Simulation summary

| formula | symmetry | method | computed Eg (insulating spin channel) [eV] |
|---|---|---|---|
| AcCu2F8Sr | I-4, tetragonal | r²SCAN | 3.68 |